At the PBE level, GaAl2B2N5 in R3m (-2.4% uniaxial strain along [0001]) shows an energy relative to the unstrained cell of 9.382 meV/atom and a uniaxial stress, positive in tension of -13.76 GPa.